DFT results

| Compound | Case | Functional | Remark | Thickness below which it is more stable than the wurtzite (P63mc) phase (at that phase's density) [nm] |
|---|---|---|---|---|
| free film of body-centred tetragonal (P42/mnm) ZnO | with water at a chemical potential of -1.0 eV from a free molecule's energy at 0 K, from bulk and surface energies alone | one-shot HSE06 on r2SCAN+rVV10 orbitals and geometries | the same calculation in r2SCAN+rVV10 missed its lab check; rough under about 2 nm | 0.50 |